r2SCAN with HSE06 band edges predicts that a v(O) center in monoclinic Ta₃LiO₈ in C2/c, monoclinic (8f (0.15, 0.05, 0.06), growth conditions giving the lowest defect formation energy) (remark: further charges may be stable) has a defect formation enthalpy with the Fermi energy at midgap of -0.98 eV.
DFT-HSE06 predicts that a random mixed crystal of MgSi₀.₂₅Ge₀.₇₅N₂ in Pna2₁, orthorhombic has a calculated band gap of 4.54 eV.
r2SCAN+rVV10 with HSE06 band edges gives a v(Se) center in olivine-type Ca₂SiSe₄ (8d site (0.17, 0.54, 0.26)) (remark: further charges may be stable) a charge-state transition level (+/2+) referenced to the VBM of 1.02 eV, a charge-state transition level (+/2+) under the CBM of 2.43 eV, a charge-state transition level (0/+) referenced to the VBM of 1.30 eV and a charge-state transition level (0/+) under the CBM of 2.16 eV.
r2SCAN+rVV10 predicts that orthorhombic BiAsS₃(100) in Pnma, orthorhombic (S termination above As (out of AsS), S, S (out of AsS) and 2 Bi, from the bulk band edges) has an EA of 5.03 eV.
DFT-r2SCAN predicts that a neutral v(P) center in orthorhombic BiMg₂O₆P in Cmcm, orthorhombic (P-rich limit) has an energy of formation of 13.57 eV.
r2SCAN+rVV10 predicts that tetragonal ZnMgSe₂(101) in I4̄2d, tetragonal (a half-occupied layer of Se termination above Zn) has an E_surf of 0.90 J/m².
DFT-r2SCAN gives monoclinic Mg₉CuO₁₀(113) in C2/m, monoclinic (Mg9CuO10 termination above Mg9CuO10) a magnetic moment within the atomic spheres of the uppermost Cu atoms of 0.66 μ_B.
DFT-r2SCAN gives tetragonal Bi₂Pd₄Zr₃Sb₂(101) in I4̄2m, tetragonal (Pd termination above ZrSb) a vacuum work function of 3.97 eV.
CCSD(T) embedded in RPA+ predicts that vacancy-mediated oxygen self-diffusion in bixbyite diindium trioxide (doubly positive) (remark: not checked against measurements) has an Em (shortest jump, 2.81 Å) of 0.87 eV.
DFT-r2SCAN predicts that the (001) face of monoclinic caesium diuranate (Cs₂U₂O₇) in C2/m, monoclinic (Cs termination above O, from the bulk band edges) has an ionisation energy of 4.11 eV.
DFT-r2SCAN predicts that orthorhombic CuGd₂RbS₄(001) in Cmcm, orthorhombic (a half-occupied layer of RbCuS termination above S) has an energy of occupied surface states above the valence band maximum of 0.48 eV and a mean tensile surface stress (τ11 + τ22)/2 of 0.3 N/m.
DFT-r2SCAN predicts that delafossite CuSmO₂(011̄2) (O termination above SmCu) (remark: 4f levels left out) has an energy of occupied surface states above the valence band maximum of 0.28 eV and a mean tensile surface stress (τ11 + τ22)/2 of 0.1 N/m.